Q: What does RPA@r2SCAN give for Ti₂VW₃ in P4/mmm, No. 123?
A: The formation energy is 0.11 eV per atom.

Q: What does r2SCAN give for Ti₅W₃CN₃ in Imm2, No. 44?
A: The calculated band gap is 0.00 eV.

Q: What does PBEsol give for Cu₂MnZrS₄ in Fmm2, No. 42?
A: The transverse speed of sound in a polycrystal is 1.657 km/s and the elastic Debye temperature is 208.6 K.

Q: What does PET-OMat-S (machine-learned potential) give for IrRu₄Ag₃ in P3m1, No. 156 (remark: without LO-TO splitting)?
A: The highest zone-center phonon is 263 cm⁻¹.

Task: estimate the r2SCAN+D3(BJ) result for ScHSSe in Cmc2₁, No. 36.
Answer: longest distance from S to its first shell of neighbours 2.619 Å

Q: What does r2SCAN+D3(BJ) give for C₄₄H₃₄N₂O₆ in P-1, No. 2?
A: The calculated band gap is 1.07 eV.

Q: What does HSE12 give for tetragonal hafnium oxide ([110] axis strained by +1.6%, remaining dimensions unchanged)?
A: The calculated smallest direct gap is 6.832 eV.
When unstrained HfO2 (phase not stated) is measured, the smallest direct gap is 5.9 eV.

Q: What does r2SCAN give for RbCrVCl₆ in P-31c, No. 163 (+0.5% (0001) biaxial strain)?
A: The magnetic moment is 0.67 μB per atom.